Rb4Te3Se (Pm, no. 6) was studied in HSE06, where its minimum first-shell distance around Rb equals 3.500 angstrom and its maximum first-shell Rb–neighbour separation r_max equals 4.257 angstrom.
RbSc5Te8 (C2/m, no. 12) was studied in r2SCAN, where its minimum first-shell distance around Rb equals 3.918 angstrom and its maximum first-shell Rb–neighbour separation r_max equals 4.196 angstrom.